DFT results

With hybrid DFT (HSE06), we obtain for C on O's site next to Sn on Si's site in alpha-quartz SiO2 in P3221 (charge +1, spin 1/2, about C1 symmetry, nucleus: O with 1 Si at 1.61 Å and 1 Sn at 1.97 Å, 2.83 Å from the atom with the most spin) (remark: this charge is never the stable one) a site-projected net spin of p character (PAW sphere) of 0.001 electrons.